DFT results

formula  space group  system  method  remark  result
bare Ru(0001)  -  reaction nPrCOOH → C4H7O2* + H* (by C-H scission; nPrCOOH = butanoic acid), 1.01 nm² cell  rev-vdW-DF2//r2SCAN+rVV10  r2SCAN+rVV10 missed its lab check on barriers  reaction barrier from the adsorbed state 0.38 eV; energy of the transition state with respect to the separated reactants -0.66 eV
native copper oxide modeled as Cu2O(100) with 5.6 bridging OH nm⁻²  -  reaction O-H* + MoCl5 → O-MoCl4* + HCl at a full inhibitor layer of butanethiol (bound by BuSH + OH* → C4H9S* + H2O; 5.6 per nm²), less one molecule per cell,, in-plane cell area 1.43 nm², pressure of the gas 10 Pa  transition-state theory on HSE06-D3(BJ)//r2SCAN+rVV10  not checked against measurements; its electronic state is in doubt; with estimated vibrations  Arrhenius activation energy of the reaction from the adsorbed state at 400 °C 1.25 eV; log10 of the first-order rate constant for reaction of the adsorbed species, in s⁻¹, at 400 °C 3.9; log10 of the backward rate constant (s⁻¹) at 400 °C 9.4; log10 of the reaction probability per surface collision at 400 °C -2.4
amorphous Al2O3 surface with an OH density of 7.2 nm⁻²  -  reaction AlMe2(OiPr) → AlC5H13O(H)* (in which the surface's O-H bond parts, with what it took from the surface in brackets; AlMe2(OiPr) = isopropoxodimethylaluminium), simulation cell cross-section 1.11 nm²  r2SCAN+rVV10  not checked against measurements; one patch of a glass that a learned potential made; the slab has a lower form  energy of the adsorbed products relative to the separated reactants -2.57 eV
amorphous In-Ga-Zn oxide (In:Ga:Zn = 3:1:2)  -  Ga atom (bonded to 4 O; to 5 O without the defect; 2.18 Å from the defect) at an O vacancy (charge +2; the missing O was bonded to 3 In and 1 Ga; nearest metals Ga at 2.2 Å, In at 2.3 Å, In at 2.4 Å, In at 2.5 Å and Zn at 3.2 Å)  LAK on r2SCAN geometries  such values missed their lab check; a learned potential made the glass; the sign means little, as η is near 1  ⁷¹Ga C_Q -13.8 MHz
amorphous In-Ga-Zn-O (In:Ga:Zn = 1:3:2)  -  Zn atom (bonded to 4 O; 3.88 Å from the defect) at interstitial H (charge -1; as a hydroxyl; nearest metals Zn at 2.5 Å, In at 2.7 Å, Ga at 2.8 Å, In at 2.8 Å and In at 3.0 Å)  HSE06 on r2SCAN geometries  such values missed their lab check; a learned potential made the glass; metals trap two of the electrons, and in HSE06 such forms are almost never as stable as charge +1; includes a lasting rearrangement of the glass  C_Q(⁶⁷Zn) 17.5 MHz
PH3/a-Si3N4 (4.3 NH2 nm⁻², 4.3 NH nm⁻²)  -  molecular adsorbate, areal density 0.86 nm⁻²  HSE06-D3//r2SCAN+rVV10  not checked against measurements; one small patch, and a learned potential made the glass; the surface is metastable, as it has a lower form  adsorption energy E_ads (negative = exothermic) -0.43 eV
substitutional Mg impurity at a lattice site 3.6 Å beneath the (100) surface of Cu  -  -  rev-vdW-DF2  -  height of the magnesium atom over the uppermost atoms of the pristine surface -3.50 angstrom; off-site displacement of Mg 0.05 angstrom; Mg–Cu nearest-neighbour distance 2.58 angstrom; QTAIM charge of Mg 1.50 e; maximum host-atom displacement 0.11 angstrom
OsHfGe  P-62m  relaxed using the r2SCAN functional  LAK  -  (ρ₀λ)_a, constant mean free path 39.1 ×10⁻¹⁶ Ω m²; (ρ₀λ)_c, constant mean free path 7.38 ×10⁻¹⁶ Ω m²; resistivity scaling figure of merit ρλ (constant-λ approximation, from orientation-averaged σ) 16.1 ×10⁻¹⁶ Ω m²
ordered In0.125Al0.875N  Cm  C(N), alloy with ordered site occupancy, 2a crystallographic site with 4 adjacent aluminum atoms, 1.92 Å away on average  DD-RSH-CAM  this charge state isn't settled  d_NN(C–N) at q = +5 1.16 angstrom; C dopant offset from the lattice site at q = +5 0.23 angstrom; d_NN(C–N) at q = +4 1.24 angstrom; C dopant offset from the lattice site at q = +4 0.14 angstrom; d_NN(C–Al) at q = +1 2.00 angstrom; C dopant offset from the lattice site at q = +1 0.12 angstrom
one Ta atom on a freestanding ML h-BN membrane with a tetra-vacancy (N site and its three nearest-neighbour sites empty)  -  -  HSE06+rVV10 on r2SCAN+rVV10 geometries  the same calculation in r2SCAN+rVV10 missed its lab check  −ΔE_ads at the most stable site, relative to the free atom 14.24 eV; energy at the global minimum site vs. adatom on the pristine sheet -13.55 eV
reaction Al(C2H5)2(Cp)* → Al(C2H5)(Cp)* + C2H5* on Al-terminated θ-CuAl2(001)  -  -  harmonic transition-state theory on optB88-vdW//rev-vdW-DF2  the same calculation in rev-vdW-DF2 missed its lab check on barriers  log10 k_fwd (s⁻¹) at 200 °C 11.1; log10 k_fwd (s⁻¹) at 300 °C 11.4; log10 k_fwd (s⁻¹) at 400 °C 11.7; log10 γ at 300 °C, γ = reaction probability per gas-surface collision 0.0
Ir(MeCp)(chd) adsorbed on Ir(111) precovered with 5.6 NH per nm²  -  1.61 nm² cell, chd: 1,3-cyclohexadiene  optB88-vdW//rev-vdW-DF2  the same calculation in rev-vdW-DF2 missed its lab check on clean surfaces; the layer has a lower arrangement that the search missed; the search may have missed a lower arrangement of the layer; it binds differently on the clean surface  E_ads − E_ads(clean surface), positive if weaker 0.06 eV
aqueous conversion of [Mg(H3SiO4)(H2O)5]⁺ (octahedral, singlet, ligand bound by 1 O, protonated at O ×3) to [Mg(H3SiO4)(H2O)4]⁺ (trigonal bipyramidal, singlet, ligand bound by 1 O, protonated at O ×3)  -  balanced by liquid water; ligand, in any protonation state: silicate  LC-ωPBE-D3(BJ)/SMD//B3LYP-D4 with no outer waters  not checked against measurements  ΔG⦵ at 25 °C 0.2 kJ mol⁻¹
pristine W(110)  -  HfCl4 adsorbed on a full inhibitor layer of 1,2-ethanedithiol (bound by ethanedithiol → C2H4* + 2 S* + H2; 2.0 per nm²), less one molecule per cell,, simulation cell cross-section 1.48 nm²  transition-state theory on rev-vdW-DF2//r2SCAN+rVV10  not checked against measurements; with estimated vibrations  Arrhenius E_a for molecular desorption at 250 °C 1.89 eV; log10 k_des (k_des in s⁻¹) for desorption of the intact molecule at 150 °C -4.2; log10 k_des (k_des in s⁻¹) for desorption of the intact molecule at 250 °C 0.1; log10 k_des (k_des in s⁻¹) for desorption of the intact molecule at 350 °C 3.0
loss of one I atom from adsorbed SiCl3I to the surface, forming SiCl3* and I*, on Si-terminated TaSi2(10-12)  -  -  r2SCAN+rVV10//rev-vdW-DF2  not checked against measurements; the surface itself rearranges  ΔE_rxn (species adsorbed separately) -1.44 eV
3-hexyne adsorbed on bare TiN(100)  -  molecular adsorbate, areal density 0.86 nm⁻²  rev-vdW-DF2  a bond of the surface opens  minimum C-Ti distance between adsorbate C and surface Ti 2.08 angstrom